Simulation summary

Cs5F4Cl (space group C2/m), (110) surface, 8.1 Å film / WC (remark: doubtful: it includes the strain energy of another functional's geometry) / γ_surf 0.17 J/m²